DFT results

PBEsol run on Cu1 Ge1 Zn1 (F-43m) finished: density of states within about 0.2 eV of the Fermi energy = 0.304 states/eV per atom, avg. Fermi velocity v_F = 10.96 10⁵ m/s, VRH shear modulus G = 30.04 GPa, isotropic Young's modulus in the Voigt–Reuss–Hill (VRH) scheme = 81.86 GPa, elastic stiffness constant C11 = 124.7 GPa, elastic stiffness constant C12 = 86.36 GPa
SCAN+rVV10 run on F2 La1 S2 Sb1 (Pmn2_1) finished: orientationally averaged effective hole mass (harmonic average) = 1.302 m_0
AM05 run on Al1 Ge1 S2 (R-3m), in the AlSnS2 lattice finished: calculated E_g = 0.00 eV
AM05+U run on calcium metavanadate (CaV2O6) (C2/m) finished: calculated E_g = 2.95 eV
r2SCAN run on Ba2Ag5YSe5S (Cm) finished: cell volume per atom = 25.5 Å³/atom
PET-OMat-S (machine-learned potential) run on LiCaAs (P-6m2) finished: B_0 = 42 GPa
HISS run on SrCa2F6 (P-31m), -0.8% biaxial strain in the (0001) plane finished: calculated E_g (direct) = 10.06 eV, strain energy = 0.495 meV per atom, average in-plane stress (σ_xx + σ_yy)/2 (tensile > 0) = -0.578 GPa
MS-B86bl run on ordered Ta0.5Nb0.5Cr2 (F-43m), in the HfNbCr4 lattice finished: density of states within about 0.2 eV of the Fermi energy = 1.010 states/eV per atom
PBEsol+DMFT run on Te2 V3 (I4/mmm) finished: largest persistent d-electron local moment in the paramagnet = 0.241 Bohr magnetons, largest instantaneous d-electron local moment = 1.941 Bohr magnetons, m*/m_band = 1.307
r²SCAN+SOC run on BaSrAl2Ga2O8 (P-3), -0.5% biaxial strain in the (0001) plane finished: strain energy = 0.519 meV per atom, average in-plane stress (σ_xx + σ_yy)/2 (tensile > 0) = -1.189 GPa
rMS-RPBEl run on In5 Ni6 Sn1 (R32), applied [0001]–[1-100] shear of +2.25% finished: density of states within about 0.4 eV of the Fermi energy = 0.522 states/eV per atom
r²SCAN+D3(BJ)-ATM run on ordered Sc0.625Al0.375N (P4mm) finished: cell volume per atom = 10.3 Å³/atom
PBEsol run on NaSrZnAs (Imm2) finished: highest zone-center phonon frequency of the computed cell = 170.3 cm-1
r2SCAN run on H6 Na2 Pd1 (Fm-3m), ε = +3% along [001], all other strain components zero finished: strain energy = 1.298 meV per atom, uniaxial stress σ (positive in tension) = 1.279 GPa
HSE06 run on Al1 Ga3 In1 P5 (R3m) finished: ρ = 3.916 g/cm^3, mean NN distance = 2.380 angstrom, a = 3.925 angstrom, c-axis lattice parameter = 48.23 angstrom, ⟨d⟩ from the P site to its 4 NNs = 2.407 angstrom
PBEsol run on PbMg4Te2SSe2 (Cm) finished: effective mass of electrons = 0.41 m_0
HSE06 run on Mn4Pd3Cu (P4/mmm) (remark: not the ground state) finished: formation energy = -0.51 eV atom⁻¹
PET-OMAD-S (machine-learned potential) run on As1 Ba1 P1 Ru2 (I4mm) (remark: without LO-TO splitting) finished: ω_max(Γ) = 364 cm-1
r2SCAN run on F6 Hg1 Rb1 Sc1 (P312), +1.2% uniaxial strain parallel to [11-20] (remark: doubtful: two programs disagree under PBEsol) finished: c-axis lattice parameter = 5.706 angstrom
WC run on wurtzite MgTe (P63mc) finished: calculated E_g (direct) = 2.347 eV [measured: band gap 3.49 eV (β, wurtzite, direct)]
r²SCAN+SOC run on Ge1 La4 Ru4 Si3 (I4mm), at 0.5 GPa finished: cell volume per atom = 21.6 Å³/atom
r2SCAN run on ordered Mg0.75Hg0.25Te (P-43m), at 4 GPa finished: lowest optical phonon frequency at Γ (imaginary shown as negative) = 19.99 cm-1, directionally averaged lattice thermal conductivity κ_L at 300 K = 1.214 W/m-K, direction-averaged lattice contribution to the thermal conductivity at 300 K with every element isotopically pure = 1.225 W/m-K
HSE06 run on Ag2 In1 Ta1 (P2/m) finished: formation energy = 0.26 eV atom⁻¹
r2SCAN run on Au1 Ba2 Cl1 O2 (R-3m) (remark: without LO-TO splitting) finished: ω_max(Γ) = 588 cm-1